- the second transition state in the aqueous cleavage of the Si-Si bond of Si(OH)F-Si on an edge of a ten-atom cage cut from silicon and capped with H, as on a (100) face (a cluster model of silicon) by HF2⁻, 3 further explicit waters, etchant at 1 mol/L, associative path; at this point: Si-Si breaks: B3LYP-D4/C-PCM r(Si–Si_leaving) 3.677 Å, modulus of the imaginary frequency ω_i 32 1/cm
- first intermediate in the aqueous cleavage of the Si-Si bond of SiH2(OH)-Si(SiH3)(GeH3)2 (a cluster model of SiGe) by HF2⁻, 3 further explicit waters, etchant at 1 mol/L, associative path; at this point: adduct: B3LYP-D4/C-PCM r(Si–Si_leaving) 2.369 Å, new-bond length d(Si–F) 1.837 Å, entering group–reaction centre–leaving group bond angle 89 degrees
- third transition state in the aqueous cleavage of the Si-Si bond of Si(OH)3-SiH2OH (a cluster model of silicon) by HF2⁻, 3 further explicit waters, etchant at 1 mol/L, associative path; at this point: 2 H transfers: B3LYP-D4/C-PCM r(Si–Si_leaving) 3.977 Å, modulus of the imaginary frequency ω_i 1048 1/cm
- third transition state in the aqueous cleavage of the Si-Si bond of SiH(OH)2-SiH3 (a cluster model of silicon) by HF2⁻, 3 further explicit waters, etchant at 1 mol/L, associative path; at this point: H transfer: B3LYP-D4/C-PCM r(Si–Si_leaving) 4.082 Å, modulus of the imaginary frequency ω_i 945 1/cm
- transition state of the gas-phase reaction Ru(chd)(CO)2 + Si(OH)3(Si(OH)3) → Ru(Si(OH)3)2(chd)(CO)2, singlet path; second reactant: a molecular model of an oxygen vacancy, which is an Si-Si bond; surface modeled: silica; chd: 1,3-cyclohexadiene: ωB97X-D3(BJ) Si···Si distance (breaking bond) 2.36 Å, breaking Si···Si Mayer bond order 0.81, Ru-Si distance (shorter forming bond) 3.19 Å, Ru-Si Mayer bond order (shorter forming bond) 0.09, Ru-Si distance (longer forming bond) 3.28 Å, Ru-Si Mayer bond order (longer forming bond) 0.09
- first transition state in the aqueous oxidation of the Si-Si bond of Si(OH)3-SiH3 (a cluster model of silicon) by HO2⁻, 3 further explicit waters, etchant at 1 mol/L, multistep oxidation; at this point: Si-O forms: B3LYP-D4/C-PCM r(Si–Si_leaving) 2.339 Å, modulus of the imaginary frequency ω_i 74 1/cm, Si-O distance (forming bond) 2.236 Å, forming bond–leaving group bond angle 79 degrees
- first transition state in the aqueous cleavage of the Si-Si bond of SiH2-Si on an edge of a ten-atom cage cut from silicon and capped with H, as on a (100) face (a cluster model of silicon) by F⁻, 3 further explicit waters, etchant at 1 mol/L, direct path with no adduct; at this point: Si-F forms and Si-Si breaks: B3LYP-D4/C-PCM r(Si–Si_leaving) 3.101 Å, modulus of the imaginary frequency ω_i 43 1/cm, Si-F distance (forming bond) 1.672 Å, forming bond–leaving group bond angle 77 degrees
- second intermediate in the aqueous oxidation of the Si-Si bond of SiF3-SiH3 (a cluster model of silicon) by H2O2, 3 further explicit waters, etchant at 1 mol/L, multistep oxidation; at this point: adduct: B3LYP-D4/C-PCM r(Si–Si_leaving) 2.360 Å, new-bond length d(Si–O) 1.801 Å, entering group–reaction centre–leaving group bond angle 87 degrees
- the reactant complex of the gas-phase oxidative addition Pt(CH3)2(CO) + Si2H6 → Pt(SiH3)2(CH3)2(CO), singlet: ωB97X-D3(BJ) d(Si–Si) of the breaking bond 2.33 Å, breaking Si–Si bond order from Mayer analysis 0.94, Pt-Si distance, shorter of the reaction's new bonds 2.44 Å, MBO of the shorter Pt–Si bond formed by the reaction 0.51, Pt–Si distance for the longer bond formed in the reaction 3.21 Å, Mayer bond order (MBO) of the longer Pt–Si bond made in the reaction 0.08
- the gas-phase silylation SiH3N(CH3)2 + SiH4 → Si2H6 + HN(CH3)2: ωB97X-D3(BJ) Si-Si distance (new bond in the first product) 2.33 Å, Si-Si Mayer bond order (new bond in the first product) 0.95, net atomic charge on the first product's reaction-site Si from Hirshfeld population analysis 0.20 e, H-N bond length in the second product (bond formed by the reaction) 1.01 Å, Mayer bond order between the newly bonded H and N atoms in the second product 0.98
- second transition state in the aqueous cleavage of the Si-Si bond of SiH2(OH)-SiH2BH3⁻ (a cluster model of boron-doped silicon) by F⁻, 3 further explicit waters, etchant at 1 mol/L, associative path; at this point: Si-Si breaks and 2 H transfers: B3LYP-D4/C-PCM (remark: continuum solvation is poor at so high a charge) r(Si–Si_leaving) 3.547 Å, modulus of the imaginary frequency ω_i 398 1/cm
- intermediate in the aqueous oxidation of the Si-Si bond of Si(SiH3)(OH)2-SiH3 (a cluster model of silicon) by H2O2 with F⁻, 3 further explicit waters, etchant at 1 mol/L, its parts already together, multistep oxidation; at this point: adduct: B3LYP-D4/C-PCM r(Si–Si_leaving) 2.382 Å
- first transition state in the aqueous oxidation of the Si-Si bond of SiH(OSiH3)(SiH3)-SiH3 (a cluster model of silicon's native oxide) by HO2⁻, 3 further explicit waters, etchant at 1 mol/L, multistep oxidation; at this point: Si-O forms: B3LYP-D4/C-PCM r(Si–Si_leaving) 2.341 Å, modulus of the imaginary frequency ω_i 36 1/cm, Si-O distance (forming bond) 2.584 Å, forming bond–leaving group bond angle 76 degrees
- the second intermediate in the aqueous cleavage of the Si-Si bond of Si(OH)-Si at a corner of a ten-atom cage cut from silicon and capped with H, as on a (111) face (a cluster model of silicon) by F⁻, 3 further explicit waters, etchant at 1 mol/L, associative path; at this point: with the bond broken and a new group on the center: B3LYP-D4/C-PCM r(Si–Si_leaving) 3.888 Å, new-bond length d(Si–F) 1.658 Å, entering group–reaction centre–leaving group bond angle 176 degrees
- gas-phase oxidative addition WCp2 + Si2H6 → W(SiH3)2Cp2: ωB97X-D3(BJ) d(Si–Si) of the cleaved bond in the product 3.17 Å, Mayer bond order of the broken Si–Si bond in the product 0.05, W-Si distance (shorter new bond in the product) 2.50 Å, W-Si Mayer bond order (shorter new bond in the product) 0.94, W-Si distance (longer new bond in the product) 2.51 Å, W-Si Mayer bond order (longer new bond in the product) 0.94
- the first transition state in the aqueous cleavage of the Si-Si bond of SiF-Si under the dimer of a nine-atom cage cut from Si(100) and capped with H (a cluster model of silicon) by F⁻, 3 further explicit waters, etchant at 1 mol/L, associative path; at this point: Si-F forms: B3LYP-D4/C-PCM r(Si–Si_leaving) 2.409 Å, modulus of the imaginary frequency ω_i 90 1/cm, Si-F distance (forming bond) 2.139 Å, forming bond–leaving group bond angle 177 degrees